DFT results

compound  system  method  remark  distance in the product between the formerly bonded Mo and F atoms [Å]  Mo-F Mayer BO (cleaved bond, product)  interatomic distance R(Mo-O) of the newly created bond in the product [Å]  MBO of the newly formed Mo–O bond in the product  interatomic distance R(Si-F) of the newly created bond in the product [Å]  MBO of the newly formed Si–F bond in the product
the gas-phase reaction MoOF4 + cyclo[OSiH2OSiH2] → MoO(OSiH2OSiH2F)F3  second reactant: a molecular model of a siloxane ring of two Si; surface modeled: silica  ωB97X-D3(BJ)  the new group bends back onto the metal, which a surface may not allow  2.58  0.15  1.85  0.95  1.63  0.95